First-principles data

compound; symmetry; method; electric field gradient Vzz at Sb [×10²¹ V/m²]; quadrupole asymmetry parameter for antimony; Sb quadrupolar coupling constant CQ (absolute value) [MHz]; highest NQR transition frequency for Sb [MHz]; electric field gradient Vzz at As [×10²¹ V/m²]; quadrupole asymmetry parameter for arsenic
Sr4SbAsO; I4mm; r2SCAN+rVV10; -3.40; 0.00; 44.6; 13.4; -3.35; 0.00